DFT results

Formula	Symmetry	System	Method	Remark	Result
Ni<sub>5</sub>Pt<sub>4</sub>Mn	P4/m	-	v2-sregTM	-	electronic DOS in a window of about ±0.2 eV centered on the Fermi energy 1.054 states/eV per atom; spin polarization near E<sub>F</sub> -44.48 %; maximum site-projected spin moment 3.470 μB
InAuPd<sub>4</sub>	C2/m	biaxial ε<sub>∥</sub> = +0.8%, (001) plane	LDA	-	electronic DOS in a window of about ±0.2 eV centered on the Fermi energy 0.481 states/eV per atom
Ni<sub>4</sub>Y<sub>2</sub>MgSi<sub>3</sub>	P-4m2	biaxial ε<sub>∥</sub> = +1.5%, (110) plane	r2SCAN	-	electronic DOS in a window of about ±0.2 eV centered on the Fermi energy 0.631 states/eV per atom; energy relative to the unstrained structure 4.175 meV per atom; average in-plane normal stress (+ tensile, − compressive) 2.879 GPa
Ga<sub>2</sub>GeN	P6<sub>3</sub>/mmc	-	PBEsol	-	electronic DOS in a window of about ±0.2 eV centered on the Fermi energy 0.350 states/eV per atom
AmRbO<sub>2</sub>F<sub>2</sub>	R-3m	biaxial ε<sub>∥</sub> = +2.25%, (11-20) plane	PBEsol	doubtful	electronic DOS in a window of about ±0.2 eV centered on the Fermi energy 0.925 states/eV per atom; spin polarization near E<sub>F</sub> 100 %
GaV<sub>2</sub>C MAX phase	-	biaxial ε<sub>∥</sub> = +2.4%, (10-10) plane	AM05	-	electronic DOS in a window of about ±0.2 eV centered on the Fermi energy 0.601 states/eV per atom
YGa2	I41/amd	-	LDA	-	electronic DOS in a window of about ±0.2 eV centered on the Fermi energy 0.461 states/eV per atom
AuZrMg<sub>2</sub>	I4/mmm	-	r2SCAN+rVV10	-	electronic DOS in a window of about ±0.2 eV centered on the Fermi energy 0.370 states/eV per atom